Calculations on In5RhU (P4/mmm) with r²SCAN yield a states at the Fermi level per eV per atom of its element (U 6d) of 0.40, a states at the Fermi level per eV per atom of its element (U 5f) of 0.69, a states at the Fermi level per eV per atom of its element (Rh 4d) of 0.32, a states at the Fermi level per eV per atom of its element (In 5s) of 0.034 and a states at the Fermi level per eV per atom of its element (In 5p) of 0.19. With r²SCAN, we obtain for B3FeMo3 (Cmcm) a states at the Fermi level per eV per atom of its element (Mo 4d) of 0.59, a states at the Fermi level per eV per atom of its element (Fe 3d) of 0.80 and a states at the Fermi level per eV per atom of its element (B 2p) of 0.077. Calculations on Ag6ScZn5 (Cmmm) with r²SCAN yield a states at the Fermi level per eV per atom of its element (Sc 3d) of 1.05, a states at the Fermi level per eV per atom of its element (Ag 4d) of 0.044 and a states at the Fermi level per eV per atom of its element (Zn 3d) of 0.005. Calculations on ordered Mg0.5Zn2.5Zr2 (P4/mmm) with r²SCAN yield a states at the Fermi level per eV per atom of its element (Zr 4d) of 0.64 and a states at the Fermi level per eV per atom of its element (Zn 3d) of 0.008. Calculations on Ga4In3Mg (C2/m) with r²SCAN yield a states at the Fermi level per eV per atom of its element (In 5s) of 0.093, a states at the Fermi level per eV per atom of its element (In 5p) of 0.33, a states at the Fermi level per eV per atom of its element (Ga 4s) of 0.10 and a states at the Fermi level per eV per atom of its element (Ga 4p) of 0.34. Calculations on Cu3RhY3 (C2/m) with r²SCAN yield a states at the Fermi level per eV per atom of its element (Y 4d) of 0.82, a states at the Fermi level per eV per atom of its element (Rh 4d) of 0.38 and a states at the Fermi level per eV per atom of its element (Cu 3d) of 0.086. With r²SCAN, we obtain for Ag2Mg2Y (I4/mmm) a states at the Fermi level per eV per atom of its element (Y 4d) of 1.32 and a states at the Fermi level per eV per atom of its element (Ag 4d) of 0.042. With r2SCAN+rVV10, we obtain for AsFrRb2 (Cmcm) a states at the Fermi level per eV per atom of its element (As 4s) of 0.002 and a states at the Fermi level per eV per atom of its element (As 4p) of 0.43. With r²SCAN, we obtain for C2SSe2Y6 (C2/m) a states at the Fermi level per eV per atom of its element (Y 4d) of 0.47, a states at the Fermi level per eV per atom of its element (C 2p) of 0.076, a states at the Fermi level per eV per atom of its element (Se 4p) of 0.053 and a states at the Fermi level per eV per atom of its element (S 3p) of 0.036. With r²SCAN, we obtain for Pd2Sc5 (Cccm) a states at the Fermi level per eV per atom of its element (Sc 3d) of 0.81 and a states at the Fermi level per eV per atom of its element (Pd 4d) of 0.12. Calculations on Au7Ga3Sn (C2/m) with r²SCAN yield a states at the Fermi level per eV per atom of its element (Au 5d) of 0.083, a states at the Fermi level per eV per atom of its element (Ga 4s) of 0.073, a states at the Fermi level per eV per atom of its element (Ga 4p) of 0.34, a states at the Fermi level per eV per atom of its element (Sn 5s) of 0.068 and a states at the Fermi level per eV per atom of its element (Sn 5p) of 0.57. With r²SCAN, we obtain for Al3Hf3NiPd2 (P-62m) a states at the Fermi level per eV per atom of its element (Hf 5d) of 0.38, a states at the Fermi level per eV per atom of its element (Ni 3d) of 0.19, a states at the Fermi level per eV per atom of its element (Pd 4d) of 0.12 and a states at the Fermi level per eV per atom of its element (Al 3p) of 0.11.